## monoclinic IrNi5 (No. 12)
GGA-PBEsol results
maximum local moment m_max: 0.60 μB
volume magnetization μ0M: 0.54 T
spin polarization ratio at the Fermi energy (absolute value): 38 %
energetic preference for ferromagnetism over the lowest-lying alternative ordering: 7 meV per magnetic atom

## orthorhombic IrNbGe (No. 62), He in an interstitial position (He_i)
r²SCAN results
difference in total cell magnetic moment (with minus without one interstitial He atom): 0.00 μB

## monoclinic K2U2O7 (potassium diuranate) (No. 14)
r²SCAN results
energy to create one oxygen vacancy on a crystal facet: 3.74 eV

## monoclinic MgSr3Ge2O8 (No. 15), (001) surface
r²SCAN results
γ_surf: 1.07 J/m²

## triclinic MoVGaO7 (No. 2)
r²SCAN+U results
atomic volume: 14.0 Å^3/atom

## rhombohedral IrBa4O6 (No. 167), (01-12) surface
r²SCAN+rVV10 results
γ_surf: 1.06 J/m²

## orthorhombic beryllium silicon nitride
r²SCAN results
single-particle level of the hole polaron measured from the VBM: 1.29 eV
self-trapped hole (STH) binding energy: 0.15 eV

## K2Sn2Se5 (C2/c)
HSE results
computed smallest direct gap: 1.83 eV
computed Eg (with SOC): 1.63 eV

## rhombohedral Zr3Y5N8 (No. 166), O in an interstitial position (O_i)
r²SCAN results
O binding energy (one added atom): 1.97 eV
excess volume of the cell with one added O atom over the pristine cell: 13.0 Å³
difference in total cell magnetic moment (with minus without one interstitial O atom): 0.00 μB

## tetragonal ZnHgGe2As4 (No. 82), elements: metals
r²SCAN results
minimum anti-site pair energy: -0.01 eV

## W7Mo (R-3m)
GGA-PBEsol results
E_f: 0.00 eV per atom

## monoclinic Cd(C4H4N2)(SCN)2 (No. 12), (100) surface
band alignment in G0W0 (on r²SCAN's bands) results
G₀W₀ ionisation potential (IP): 7.83 eV
G0W0 electron affinity of the most stable surface: 3.17 eV